Simulation summary

[r2SCAN] CoV, (110) thin film, ≈10-Å-thick layer: work function = 4.68 eV
[HSE06] TiZn [P4/mmm, #123], (101) slab, 9.0 Å thick film: work function = 4.34 eV
[r2SCAN] La₃Au₄Sn₂ [C2/m, #12], (010) slab, 4.7 Å thick film: work function = 4.02 eV
[PBEsol] NaCl-type neptunium monotelluride, (110) slab, 6.5 Å thick film: work function = 3.07 eV
[PBEsol] MnCo5Ga2 [I4/mmm], (100) surface, 6.0 Å film: work function = 4.86 eV
[HISS] Zr₈C₃N₂ [C2/m, #12], (110) slab, 11.1 Å thick film: work function = 3.11 eV
[PBEsol] Mn2PtPd [Pmmm], (110) surface, 8.9 Å film (remark: not the ground state): work function = 4.71 eV
[r2SCAN] CaNiGa₄ [Pmma, #51], (001) slab, 20.5 Å thick film: work function = 3.24 eV
[PBEsol] V₃C [Cmcm, #63], (010) slab, 12.6 Å thick film: work function = 4.39 eV
[HSE06] Co₃PdNi₂ [P4/mmm, #123], (101) slab, 4.9 Å thick film (remark: doubtful): work function = 4.31 eV
[r2SCAN] Ir, (0001) film, about 13 Å thick: work function = 5.49 eV
[HSE06] V₃Mo [Fm3̄m, #225], (110) slab, 6.4 Å thick film: work function = 4.90 eV
[r2SCAN] BaPd₂Ga [P6₃/mmc, #194], (101̄0) slab, 3.8 Å thick film: work function = 2.64 eV
[PBEsol] Ru₂Ni₃Al₅ [Cmmm, #65], (100) slab, 8.1 Å thick film: work function = 4.90 eV
[rev-vdW-DF2] RhAl8 [I4/mmm], (100) surface, 8.4 Å film: work function = 4.12 eV
[PBEsol] Pd8In, (110) film, about 12 Å thick ({100} on the underlying cubic axes): work function = 5.12 eV
[vdW-DF2] MnCu₄S₅ [I4̄, #82], (100) slab, 12.1 Å thick film: work function = 5.71 eV
[PBEsol] Hf₃GaN [Cmcm, #63], (110) slab, 12.7 Å thick film: work function = 3.54 eV
[HSE06] FeNi₄Al [C2/m, #12], (100) slab, 11.4 Å thick film (remark: doubtful): work function = 3.90 eV
[r2SCAN+SOC] Hf2NbC3 [P-3m1], (10-10) surface, 5.6 Å film: work function = 3.67 eV
[MGGAC] LaPdCd [P-62m], (10-10) surface, 6.6 Å film: work function = 2.90 eV
[MGGAC] SrNiSi₃ [I4mm, #107], (100) slab, 8.3 Å thick film: work function = 3.83 eV
[r2SCAN] Ta₄W [I4/m, #87], (100) slab, 10.9 Å thick film: work function = 4.04 eV
[PBEsol] CeIrSb [Pnma, #62], (010) slab, 4.5 Å thick film: work function = 2.98 eV
[PBEsol] Sr₂ZnPAs, (100) thin film, film thickness ~14 Å, plane indexed on the ordered lattice, Bi replacing the outermost P atoms: work function = 3.38 eV
[r2SCAN] BaNi₂Ge [R3̄m, #166], (112̄0) slab, 4.1 Å thick film: work function = 2.88 eV
[HSEsol] Hf2Se, (0001) film, about 12 Å thick (remark: doubtful: this k-mesh is coarse for a metal): work function = 4.28 eV
[r2SCAN+D3(BJ)] Pt₃Sb₂ [Ibam, #72], (110) slab, 11.1 Å thick film: work function = 4.56 eV
[HSE03] TiV₃ [P4/nmm, #129], (001) slab, 12.5 Å thick film: work function = 3.34 eV
[HSE06] RuRh₂Co₂Al₅ [Cm, #8], (010) slab, 4.1 Å thick film: work function = 4.65 eV
[vdW-DF-cx] PdNiZnIn [F4̄3m, #216], (110) slab, 4.3 Å thick film: work function = 4.53 eV
[PBEsol] Nb4N5 [I4/m], (100) surface, 13.7 Å film: work function = 3.15 eV